DFT results

With DFT (PBEsol), we obtain for tetragonal iron rhodium silicide FeRhSi<sub>2</sub> (space group #123) (cell parameters taken from FeCoSi<sub>2</sub>) a magnetic moment per atom of 0.21 μ_B/atom. Calculations on Sr2Mn2OTe2F2 (space group I4/mmm) (-0.5% uniaxial strain along [110]) with DFT (r2SCAN) yield a magnetic moment per atom of 0.00 μ_B/atom. With hybrid DFT (HSE06), we obtain for MoNi3 (space group R-3m) (remark: doubtful: the cell isn't fully relaxed) a magnetic moment per atom of 0.59 μ_B/atom. Calculations on Mn2FeIn (space group P4/mmm) with AM05 yield a magnetic moment per atom of 1.86 μ_B/atom. Calculations on tetragonal intermetallic HfV<sub>2</sub>Mn<sub>3</sub> (space group #123) with DFT (PBEsol) yield a magnetic moment per atom of 0.08 μ_B/atom. With optB86b-vdW, we obtain for cubic cobalt nitride Co<sub>8</sub>N (space group #225) (cell parameters taken from Mn<sub>8</sub>N) a magnetic moment per atom of 1.48 μ_B/atom. Calculations on tetragonal intermetallic Co<sub>4</sub>Rh (space group #87) ((001)-plane biaxial strain: -1%) with PBEsol+SOC yield a magnetic moment per atom of 1.51 μ_B/atom. With DFT (PBEsol), we obtain for tetragonal Ca<sub>4</sub>Pt<sub>2</sub>FeNiN<sub>2</sub> (space group #139) ((001)-plane biaxial strain: -0.8%) a magnetic moment per atom of 0.13 μ_B/atom.